Simulation summary

According to PET-MAD-S 1.6 (machine-learned potential), HfZr4 [Immm] has a lowest zone-centre optic mode frequency (negative when imaginary) of 71.69 cm^-1.

At the DFT (r2SCAN) level, Cu3VS3Se [R3m] shows a lowest zone-centre optic mode frequency (negative when imaginary) of 87.43 cm^-1.

At the DFT-PBEsol level, orthorhombic lanthanum yttriate [Pnma] (+1.2% biaxial strain in the (001) plane) shows a lowest zone-centre optic mode frequency (negative when imaginary) of 71.16 cm^-1, a one-third of the trace of the high-frequency dielectric tensor of 4.643 and an isotropically averaged refractive index n(λ → ∞) of 2.155.

At the DFT (r2SCAN) level, Ag3TaSe4 [P-43m] shows a lowest zone-centre optic mode frequency (negative when imaginary) of 35.71 cm^-1, a lattice thermal conductivity (κ_xx + κ_yy + κ_zz)/3 at room temperature of 1.922 W/m-K and an orientation-averaged phonon thermal conductivity at room temperature for isotopically pure material of 1.929 W/m-K.